Simulation summary

Compound & Space group & Case & Method & Remark & Result \\
\hline
YSi & Cmcm & interstitial Si & DFT (r2SCAN) & not checked against measurements; a lower path may exist & migration volume for diffusion along [100] 4.5 Å³; Vineyard attempt frequency along a 7.6 THz; absolute value of the saddle-point imaginary phonon frequency for diffusion along a 3.8 THz \\
Ni2Al3 & P-3m1 & Ni on Al's site paired with one Al vacancy & DFT (r2SCAN) & not checked against measurements; its lowest form is Ni vacancy plus 2 × Ni on Al's site; a lower path may exist & activation volume of migration in the basal plane 5.9 Å³; in-plane attempt frequency ν* (Vineyard), basal plane 0.35 THz; modulus of the saddle-point imaginary phonon frequency for migration perpendicular to the c axis 3.0 THz \\
Al3Pd2 & P-3m1, trigonal & interstitial aluminum & DFT (r2SCAN) & not checked against measurements & migration volume along c 2.2 Å³; Vineyard attempt frequency along c 1.4 THz; magnitude of the imaginary frequency at the saddle point along c 3.1 THz \\
AlCu3 & Pmmn, orthorhombic & aluminum vacancy, cell chosen so that a < b & DFT (r2SCAN) & not checked against measurements; its lowest form is Cu vacancy plus Cu on Al's site & migration volume for diffusion along [100] 2.8 Å³; Vineyard attempt frequency along a 5.1 THz; absolute value of the saddle-point imaginary phonon frequency for diffusion along a 2.5 THz \\
CaAl2 & Fd-3m, cubic & interstitial aluminum & DFT (r2SCAN) & not checked against measurements & volume of migration 4.2 Å³; effective attempt frequency ν* from the Vineyard formula 0.45 THz; modulus of the transition state's imaginary vibrational frequency 0.6 THz \\
PdSi & Pnma, orthorhombic & silicon vacancy & DFT (r2SCAN) & not checked against measurements & migration volume for diffusion along [100] 4.8 Å³; Vineyard attempt frequency along a 6.0 THz; absolute value of the saddle-point imaginary phonon frequency for diffusion along a 2.7 THz \\
NbSi2 & P6_222, hexagonal & Si_Nb–V_Nb defect complex & DFT (r2SCAN) & not checked against measurements; a lower path may exist & migration volume along c 12.5 Å³; Vineyard attempt frequency along c 23 THz; magnitude of the imaginary frequency at the saddle point along c 2.1 THz \\
AlCu & C2/m, monoclinic & Al_Cu–V_Cu defect complex, lattice parameter β = 125 deg & DFT (r2SCAN) & not checked against measurements; a lower path may exist & migration volume for diffusion along [100] 2.5 Å³; Vineyard attempt frequency along a 27 THz; absolute value of the saddle-point imaginary phonon frequency for diffusion along a 3.3 THz \\
AlZr & Cmcm, orthorhombic & Zr_Al–V_Al defect complex & DFT (r2SCAN) & not checked against measurements; uses lower magnetic states in which it wasn't relaxed & migration volume for diffusion along [100] 5.1 Å³; Vineyard attempt frequency along a 9.3 THz; absolute value of the saddle-point imaginary phonon frequency for diffusion along a 3.9 THz \\
VAl3 & I4/mmm, tetragonal & aluminum vacancy, tetragonal D0_22-ordered, space group I4/mmm (No. 139) & DFT (r2SCAN) & not checked against measurements; uses lower magnetic states in which it wasn't relaxed & activation volume of migration in the basal plane -0.1 Å³; in-plane attempt frequency ν* (Vineyard), basal plane 11 THz; modulus of the saddle-point imaginary phonon frequency for migration perpendicular to the c axis 3.8 THz \\
HfAl3 & I4/mmm, tetragonal & Al_Hf–V_Hf defect complex, tetragonal D0_22-ordered, space group I4/mmm (No. 139) & DFT (r2SCAN) & not checked against measurements; its lowest form is 2 × Hf vacancy plus Al interstitial & migration volume along c 6.9 Å³; magnitude of the imaginary frequency at the saddle point along c 3.2 THz \\
HfSi & Pnma, orthorhombic & silicon vacancy & DFT (r2SCAN) & not checked against measurements & migration volume ΔV_m along [010] 1.1 Å³; ν_0 (Vineyard), b-axis hop 5.9 THz; modulus of the imaginary phonon frequency at the saddle-point configuration, jump along [010] 5.1 THz \\